First-principles data

Crystal & Space group & Method & Remark & Result \\
\hline
LiVO3 & Pnma & r²SCAN+rVV10 & - & formation energy -2.5 eV per atom \\
intermetallic CoZn$_2$Ga$_2$ & Pn-3m, cubic & r2SCAN meta-GGA & - & density 6.75 g/cm³; cohesive energy 2.74 eV/atom; states at Fermi level 0.41 per eV per atom \\
lithium cobalt oxide Li$_3$Co$_5$O$_8$ & R-3m, rhombohedral & r²SCAN+U & - & formation energy -1.5 eV per atom \\
SrB$_2$O$_3$F$_2$ & P2$_1$2$_1$2$_1$, orthorhombic & G0W0 with the Bethe-Salpeter equation (from r²SCAN) & estimated for the indirect exciton, with the direct one at 10.52 eV & calculated optical gap by G0W0 and the Bethe-Salpeter equation 9.98 eV \\
cobalt iron gallium oxide Co$_4$Fe$_5$Ga$_3$O$_{16}$ & Pm, monoclinic & r²SCAN+U & - & largest atomic moment 3.99 μB; magnetisation 1.22 T; lead of parallel spins over the best other order -32 meV per magnetic atom \\
barium copper selenide BaCu$_2$Se$_2$ & I4/mmm, tetragonal & r2SCAN meta-GGA & - & net magnetic moment 0.0 μB per atom \\
intermetallic LiNb$_3$Ir$_3$Ga$_3$ & I-4m2, tetragonal & r2SCAN meta-GGA & - & volume 17 Å³ per atom \\
NaPt6Zn5 & I4/mmm & r2SCAN meta-GGA & - & formation energy -0.5 eV per atom \\